First-principles data

- gaseous GeFCl3, name: trichlorofluorogermane: r2SCAN-D4//ωB97X-D3(BJ) (remark: this method's mean absolute error is over its lab check's limit) vertical ionization energy 11.55 eV
- the reaction Ta(CH3)* → Ta* + CH3* on Al-terminated Al3Ta(110): RPBE//rev-vdW-DF2 (remark: this method puts whole depositions too far uphill) reaction energy E_rxn, non-interacting separate adsorbates 0.42 eV
- Lu3Pt4 (R-3), r2SCAN structure: LAK + Boltzmann transport with a constant mean free path (remark: not checked against measurements) relative resistivity change in a transverse magnetic field (orbital effect, averaged over three axes, B times mean free path of 100 T nm) 2.7 %, relative resistivity change in a transverse magnetic field (orbital effect, averaged over three axes, B times mean free path of 1000 T nm) 59 %, ordinary (orbital) longitudinal magnetoresistance averaged over three axes at a field–mean-free-path product of 100 T nm 1.4 %, ordinary (orbital) longitudinal magnetoresistance averaged over three axes at a field–mean-free-path product of 1000 T nm 25 %
- clean Ir(111), N atom (in FN; bonded to F, and to Ir of the surface) of reacted NF3 (split into FN (on Ir) and 2 × F (on Ir)), coverage 0.98 per nm²: r2SCAN ΔSCF on r2SCAN+rVV10 geometries (remark: its lab check passed, but had no case like this; other products may be lower) BE(N 1s) relative to the Fermi edge with single-line experimental calibration 398.16 eV
- gaseous AlH(OtBu), name: (tert-butoxo)hydridoaluminium: ωB97X-D3(BJ) r(Al-H) (center to ligand) 1.606 Å, r(Al-O) 1.693 Å, ∠H–Al–O 114 deg
- Si surface vacancy on MnP-structured RhSi(101) with mixed Rh–Si termination, top atoms shifted to the lowest form found in the cut's own cell: RPBE (remark: the same calculation in r2SCAN missed its lab check on pure metals' adatoms; a lower path may exist) E_m (⊥ [010]) 2.45 eV, E_f + E_m, diffusion ⊥ [010], stoichiometric, 300 °C 3.21 eV
- the gas-phase dissociation InCl(NH2)2⁺ → InCl(NH2)⁺ + NH2: ωB97M-V//ωB97X-D3(BJ) (remark: not checked against measurements) fragmentation energy at 0 K 1.51 eV
- gas-phase reaction CH3C(CH3)C(CH3)CH3 → dmbd + H2, dmbd: 2,3-dimethylbutadiene: transition-state theory on ωB97M(2)//PBE0-D3(BJ) with Lindemann falloff (remark: the same calculation in ωB97M-V missed its lab check on main-group rates) log10 of the rate coefficient in s⁻¹ at 300 °C with N₂ as bath gas at 100 Pa -11.9
- NiSi₂ growth by thermal ALD on silicon-terminated NiSi₂(111) from nickel N,N'-dimethylacetamidinate, Ni(Me-amd)2, then SiH₄ and finally H₂, doses: 10 Pa for 2 s then 100 Pa for 10 s then 100 Pa for 10 s, with 5 s purges, Me-amd: N,N'-dimethylacetamidinate: a mean-field microkinetic model on RPBE//rev-vdW-DF2 (worse than guessing on published processes) (remark: this model missed its lab check; growth from the precursor alone may be false; the precursor already loosens a ligand as it lands; the model has no sink for the precursor's carbon, so any that stays limits growth; saturation is unsure, as dense layers rebuild the surface; self-limited growth, off the film's composition, with solid C favoured) net Ni deposition per ALD cycle at 400 °C 1.5 atoms/nm², net Si deposition per ALD cycle at 400 °C 0.0058 atoms/nm²
- perovskite SrTiO3, (110) film at -0.5% biaxial strain, space group P1, pseudocubic axes a ≤ b, single domain at 0 K and fixed strain: PBEsol (remark: the same calculation in r2SCAN+rVV10 missed its lab check; a very soft mode makes the permittivity uncertain normal to the film; functionals disagree on whether it's polar; the cell is polar, so this may be a frozen ferroelectric's response; its symmetry isn't settled; omits the quantum motion that keeps real SrTiO3 non-polar) isotropic average of the static dielectric tensor 720, static dielectric constant perpendicular to the film 1040, static relative permittivity along the a axis 710, b-axis static dielectric constant 610, c-axis static κ 840
- a-InGaZnO₄, O atom (neighbours Ga at 1.84 Å (which has 5 O), In at 2.09 Å (5 O), In at 2.13 Å (6 O); 2.51 Å from the defect) at interstitial H (charge -1; as H on metal; nearest metals Ga at 1.8 Å, In at 2.0 Å, Ga at 2.9 Å, In at 2.9 Å and In at 3.0 Å): HSE06 ΔSCF on r2SCAN geometries (remark: not checked against measurements; a learned potential made the glass; usually not the lowest form at this charge; without the cell's charged background, about 0.2 eV higher per unit of positive charge) O 1s core-level binding energy shift relative to the O average in the defect-free film -0.55 eV
- CH₃C(CH₃)NCH adsorbed on the Ni/Si-terminated NiSi(111) surface: rev-vdW-DF2 net adsorbate charge (Bader partitioning of the electron density) -1.34 e, ΔΦ (after minus before adsorption) at one adsorbate per 1.16 nm² -1.31 eV, largest harmonic frequency of the adsorbed species 3044 cm⁻¹
- gas-phase dissociative electron attachment e⁻ + NHEt → NEt + H⁻, parent molecule: ethylaminyl radical: r2SCAN-D4//ωB97X-D3(BJ) (remark: not checked against measurements) 0 K thermochemical limit for the reaction 2.89 eV
- amorphous Al2O3 on amorphous In3GaZn2O8, O vacancy (charge +2; 0.1 Å into the amorphous In3GaZn2O8 from the interface; nearest its centre are O at 1.6 Å, O at 1.7 Å and Ga at 1.9 Å) in a stack: PBEsol on HSE06 geometries (remark: atoms' shifts narrowly missed their lab check; one small model of the interface; includes a wider rearrangement of the stack; atoms move off their sites) change in initial-state O 1s binding energy caused by the defect at one atom 1.6 Å from its centre 1.10 eV, change in initial-state O 1s binding energy caused by the defect at one atom 1.7 Å from its centre 0.17 eV, change in initial-state Ga 2p binding energy caused by the defect at one atom 1.9 Å from its centre 0.41 eV, change in initial-state Al 2p binding energy caused by the defect at one atom 1.9 Å from its centre 0.84 eV, change in initial-state In 3d binding energy caused by the defect at one atom 2.2 Å from its centre 0.05 eV, change in initial-state O 1s binding energy caused by the defect at one atom 2.4 Å from its centre 0.77 eV
- clean α-Al₂O₃(0001) surface with an adsorbed Ni_4 cluster, lowest form found, unreacted with the surface: rev-vdW-DF2 (remark: the same calculation in r2SCAN+rVV10 missed its lab check; the program warned about an electronic state; the flat form isn't level) average binding energy per atom of the supported cluster, free-atom reference (positive = bound) 3.17 eV
- polar orthorhombic (Pca21) ZrO₂ with Zn on 6.25% of the cation sites and compensating vacancies on 3.12% of the O sites, stress-free, one quasi-random Zr30Zn2O62 cell: LDA (remark: not checked against measurements) ε_∞ (mean) 5.39
- Li₇Ge₂ (Cmmm, orthorhombic), r2SCAN structure, axes c < a < b: PBEsol + Boltzmann transport with a constant mean free path (remark: the same calculation in r2SCAN missed its lab check; so anisotropic that a polycrystal's value can lie far from the mean) low-field Hall coefficient R_0 for H ∥ a at T = 295 K -8.96 ×10⁻¹⁰ m³/C, normal Hall coefficient at 295 K (low field along b, negative for n-type conduction) -9.57 ×10⁻¹⁰ m³/C, R_H (ordinary, B → 0, B ∥ c, T = 295 K, negative if electron-like) 4.74 ×10⁻¹⁰ m³/C, ordinary ⟨R_H⟩ (295 K, B → 0, orientation average) -4.60 ×10⁻¹⁰ m³/C
- baddeleyite-type hafnium oxide, Mn_Hf defect, charge +2, spin 5/2, about C1 symmetry, nucleus: O with 3 Hf at 2.14 to 2.20 Å, 2.92 Å from the atom with the most spin: DD-PBE0 on HSE06 geometries isotropic ¹⁷O HFCC -9.27 MHz, ¹⁷O axial hyperfine parameter b with A∥ = a + 2b -23.6 MHz, quadrupolar coupling constant χ of oxygen-17 -12.3 MHz, integrated spin magnetization in the atom's Voronoi volume 0.751 electrons
- Si–C bond cleavage in the low-k organosilicate cluster model Si(OH)₃–CH₃ by F⁻ with NH₄⁺ in aqueous solution, 3 further explicit waters, etchant at 1 mol/L, its parts already together, an alternative to the lowest path found, dissociative path: ωB97M-V/C-PCM//B3LYP-D4 (remark: this method missed its lab check; rough, as a constrained structure stands in for a saddle) overall free-energy barrier ΔG‡ (25 °C, largest climb from the reactants or any earlier minimum) 197.2 kJ/mol
- β-Si3N4(0001) with 6.0 NH2 and 6.0 NH per nm², reaction N-SiH3* + NH3 + NH3 → N-SiH2(NH2)* + H2 + NH3 (co-reactant's ligand exchange; following N-H* + SiH3(NiPr2) → N-SiH3* + HNiPr2; the grafted Si is bonded to one NH of the surface), 1.50 nm² cell: RPBE//r2SCAN+rVV10 (remark: r2SCAN+rVV10 missed its lab check on barriers) energy barrier measured from the adsorbed state 1.48 eV, relative energy of the transition state (zero = separated reactants) 1.30 eV, reverse reaction barrier relative to the adsorbed product state 1.54 eV
- a-In–Ga–Zn–O with cation ratio In:Ga:Zn = 4:2:3, Zn atom (neighbours O at 1.92, 1.94 and 1.96 Å; H at 1.70 Å; nearest metal Ga at 2.95 Å; 1.7 Å from the defect) at an O vacancy holding one H (charge -1; as H on metal; the missing O was bonded to 2 In and 1 Zn; nearest metals In at 1.7 Å, In at 2.1 Å, Zn at 2.1 Å, In at 3.4 Å and In at 3.5 Å): r2SCAN ΔSCF (remark: not checked against measurements; a learned potential made the glass; metals trap two of the electrons, and in HSE06 such forms are almost never as stable as charge +1; without the cell's charged background, about 0.2 eV higher per unit of positive charge) Zn 2p core-level binding energy shift relative to the Zn average in the defect-free film -0.25 eV
- a-In–Ga–Zn–O with cation ratio In:Ga:Zn = 2:1:2, O atom (neighbours Ga at 1.82 Å (which has 4 O), Zn at 1.99 Å (4 O), In at 2.06 Å (5 O)), defect-free, quenched sample 1, 1 eV broadening, energy scale calibrated to ZnO's measured peak: r2SCAN with half a core hole (remark: not checked against measurements; a learned potential made the glass) O K-edge absorption intensity at the top of peak 1 of 3 (as a cross section) 1.02 Mb, O K-edge XAS peak cross-section (peak 2 of 3) 1.28 Mb, σ_abs at the 3rd of 3 O K-edge peaks 0.64 Mb
- gaseous Mo(CO), name: carbonylmolybdenum: B2GP-PLYP-D3(BJ)//ωB97X-D3(BJ) (remark: this method's mean absolute error is over its lab check's limit) first adiabatic ionization energy 6.22 eV
- a-In–Ga–Zn–O with cation ratio In:Ga:Zn = 10:1:1, O atom (bonded to 3 In; 2.51 Å from the defect) (the higher in coupling of 2 such) at an O vacancy holding two H (charge 0; as two H on metals; the missing O was bonded to 3 In; nearest metals In at 1.7 Å, In at 2.3 Å, In at 2.3 Å, In at 3.1 Å and In at 3.6 Å): HSE06 on r2SCAN geometries (remark: such values missed their lab check; a learned potential made the glass) ¹⁷O quadrupolar coupling constant C_Q 5.12 MHz
- O vacancy in the vicinity of the a-InGaZn₄O₇/a-Al₂O₃ interface, 3.8 Å into the amorphous InGaZn4O7 from interface 2, at a site bonded to 1 Ga + 1 In + 1 Zn: TASK (remark: one site in one model; shallow levels aren't counted; the defect moves or rebonds away from this site; a nearby site is lower; a lower state of another sort isn't counted; a lower structure may be missing) most stable defect charge state with the Fermi energy at the amorphous InGaZn₄O₇ valence-band edge 2 e, stable charge state at the CBM of amorphous InGaZn₄O₇ 0.00 e
- oxygen vacancy with 2 incorporated hydrogen atoms near the interface of amorphous HfO₂ on amorphous InGaZnO₄, 0.8 Å into the amorphous InGaZnO4 from interface 1: r2SCAN (remark: one site in one model; a nearby site is lower; a lower state of another sort isn't counted; includes a wider rearrangement of the stack; a lower structure may be missing; the passivant doesn't stay bonded at the defect; not checked against measurements) defect passivation energy, H₂ molecule reference, mid-gap Fermi level of amorphous InGaZnO₄ (negative = energy released) -3.13 eV
- gaseous PtI3, name: platinum triiodide: CCSD(T)//ωB97X-D3(BJ) (remark: not checked against measurements; probably a little low, as the bonds to iodine come out too short) VEA 3.66 eV
- process MoF₂Cl₃(g) + e⁻ → MoFCl₃(g) + F⁺(g) + 2e⁻: r2SCAN-D4//ωB97X-D3(BJ) (remark: not checked against measurements) 0 K thermochemical limit for the reaction 21.34 eV
- bare TiN(100) surface relative to an amorphous Si₃N₄ surface with NH₂ and NH densities of 4.3 and 4.3 nm⁻², initial uptake of tricarbonyl(trimethylenemethane)ruthenium after the inhibitor butyltrihydroxysilane (100 Pa; a layer with a one-molecule gap in each cell wherever it stays), precursor at 10 Pa: transition-state theory on r2SCAN+rVV10 (no better than guessing on published processes) (remark: this method missed its lab check on sticking probabilities; first steps on ideal surfaces, not a film's selectivity; one patch of a glass that a learned potential made; the slab has a lower form; this approach missed its lab check on selectivity; uptake on Si3N4 is rough; uptake on TiN(100) may be too low) log10 of the uptake rate on TiN(100) over that on Si₃N₄ at 150 °C -27.7, log10 of the uptake rate on TiN(100) over that on Si₃N₄ at 250 °C -22.8, log10 of the uptake rate on TiN(100) over that on Si₃N₄ at 350 °C -19.5
- monoclinic gallium oxide, W_Ga defect, on the Ga site with 6 O neighbours at a mean 2.00 Å, net spin 2 μB at charge +1 and 3 μB at charge 0: HSE06 ΔQ (+1/0) 1.51 amu^½ Å, largest atom displacement on changing charge state, +1/0 0.11 Å
- Si(100)-(2×1), with one OH and one H on each dimer, and every OH on the same side of the row, etch step (*Si)2(*SiH)Si(OH) + HCl(g) → (*Si)2(*SiH)SiCl + H2O(g) (HCl replacing OH), 1.18 nm² cell: rev-vdW-DF2//r2SCAN+rVV10 (remark: not checked against measurements) E_ads of the reactant prior to reaction (more negative = stronger binding) -0.51 eV, reaction energy from the separated reactants to the separated products -0.21 eV, ΔE from separated reactants to adsorbed products, prior to desorption -0.65 eV, ΔE_des of the gaseous product 0.44 eV
- titanium trialuminide (TiAl₃) (I4/mmm, tetragonal), fluorine trapped by the titanium vacancy: PBEsol on rescaled r2SCAN geometries (remark: not checked against measurements) log10 of the vacancy concentration per host atom required to trap 50% of the F at 100 °C -23.3, log10 of the vacancy concentration per host atom required to trap 50% of the F at 400 °C -13.4, log10 of the vacancy concentration per host atom required to trap 50% of the F at 800 °C -8.9